First-principles data

Crystal & Space group & System & Functional & Result \\
\hline
2H-aluminum nitride & - & Zr replacing Al neighboring Be replacing Al, charge +1, spin 1/2, about C1 symmetry, nucleus: N with 3 Al at 1.88 to 1.89 Å, with the most spin & PBEsol on HSE06 geometries & isotropic ¹⁴N hyperfine coupling a 15.3 MHz; axial ¹⁴N hyperfine coupling b (A∥ = a + 2b) 28.0 MHz; quadrupole coupling eQVzz/h of ¹⁴N 4.52 MHz; net spin on the atom (in its Voronoi cell) 0.611 electrons \\
beta-silicon nitride & P6$_3$/m & antisite Si on the N sublattice neighboring O replacing N, charge -1, spin 1/2, on the N site with 3 Si at a mean 1.74 Å and the N site with 3 Si at a mean 1.74 Å, about C1 symmetry, nucleus: N with 3 Si at 1.65 to 1.75 Å, 1.75 Å from the atom with the most spin & HSE06 hybrid DFT & isotropic ¹⁴N hyperfine coupling a 9.04 MHz; axial ¹⁴N hyperfine coupling b (A∥ = a + 2b) 1.89 MHz; quadrupole coupling eQVzz/h of ¹⁴N -1.93 MHz; field-gradient asymmetry η 0.62; net spin on the atom (in its Voronoi cell) 0.039 electrons; net s spin on the atom (in its PAW sphere) 0.003 electrons \\